Calculated properties

crystal & space group & functional & bulk modulus B [GPa] \\
\hline
Ge$_{3}$Sb$_{4}$O$_{12}$ & I-43d & r²SCAN & 36 \\
Cu$_{2}$ScInO$_{4}$ & P-3m1 & r²SCAN & 145 \\
Nb$_{2}$MnRh$_{3}$ & Cmmm & r²SCAN & 209 \\
Na$_{8}$UO$_{6}$ & R-3 & r2SCAN+rVV10 & 30 \\
Co$_{3}$Ni$_{4}$ & I4/mmm & r²SCAN & 222 \\
LiBa2AlS4 & P21/m & r2SCAN+rVV10 & 48 \\
Ba$_{2}$YScTe$_{5}$ & Cmc2$_{1}$ & r2SCAN+rVV10 & 36 \\
Cu$_{3}$SbTe$_{4}$ & I-42m & r2SCAN+rVV10 & 57 \\
L12-ordered CrPt$_{3}$ & - & r²SCAN & 237 \\
RbNb$_{2}$PSe$_{10}$ & Pc & r2SCAN+rVV10 & 22 \\
MoP$_{2}$O$_{7}$ & P2$_{1}$ & r2SCAN+U & 66 \\
Ca2AgFeO3Se & P4/nmm & r²SCAN & 98 \\
Ba$_{2}$SrCr$_{2}$O$_{6}$ & I4/mmm & r2SCAN+U & 114 \\
CsGa$_{2}$P$_{5}$O$_{16}$ & Pc & r²SCAN & 61 \\
Co4InO8 & C2/m & r2SCAN+U & 139 \\
Sr$_{2}$Rh$_{4}$CuSb$_{3}$ & P-4m2 & r²SCAN & 108 \\
MnRh$_{4}$Al$_{5}$ & P4/mmm & r²SCAN & 176 \\
TaVCo & Amm2 & r²SCAN & 209 \\
Hf$_{4}$C$_{2}$AsSe & P-6m2 & r²SCAN & 175 \\
CaMn4Si5O15 & P-1 & r2SCAN+U & 108 \\
half-Heusler TiFeSb & - & r²SCAN & 102 \\
Y$_{3}$AuGa$_{3}$ & C2/m & r²SCAN & 82 \\
Sc$_{4}$MgRu$_{5}$ & P4/mmm & r²SCAN & 145 \\
Ag$_{6}$AuSn & P-6m2 & r²SCAN & 101 \\
MnCo$_{3}$B$_{4}$ & Pm & r²SCAN & 269 \\
Tl$_{2}$MnGeTe$_{4}$ & I-42m & r2SCAN+rVV10 & 28 \\
Au$_{2}$AgGa & P4/mmm & r²SCAN & 116 \\
CaAg$_{6}$Al$_{6}$ & Immm & r²SCAN & 90 \\
Ir$_{3}$Ge & I4/mcm & r²SCAN & 303 \\
V4Pt2CN & P-3m1 & r²SCAN & 249 \\
Dy(SeO$_{3}$)Cl & Pnma & r²SCAN & 44 \\
Ti4Ta2C5 & C2/m & r²SCAN & 231 \\